DFT results

* bare Pt(111) surface, ordered monolayer of the phosphonic acid C4H11O3P (R-PO(OH)2 → RPO3* + H2, R = butyl), grafting density 4.28 molecules/nm², 2 per simulation cell: rev-vdW-DF2 (remark: this kind of calculation missed its lab check) monolayer thickness (from the uncoated surface's top atom to the molecules', not counting H) 7.0 Å
* bare Co(0001) surface, ordered monolayer of the carboxylic acid C19H38O2 (R-COOH → RCOO* + ½ H2, R = octadecyl), grafting density 5.44 molecules/nm², 2 per simulation cell: rev-vdW-DF2 (remark: this kind of calculation missed its lab check) monolayer thickness (from the uncoated surface's top atom to the molecules', not counting H) 23.7 Å